Computed values

clean Cu2O(111), ordered monolayer of the thiol C12H23F3S (R-SH → RS* + H*, R = 12,12,12-trifluorododecyl, H* on a surface anion), areal density 3.23 nm⁻², 1-molecule supercell by optB88-vdW on rev-vdW-DF2 geometries (remark: this kind of calculation missed its lab check; such changes were mostly too negative; a non-stoichiometric surface may be more stable; includes a rearrangement of the surface) => change in work function on coating (the step in the vacuum level, with no band bending) -0.53 eV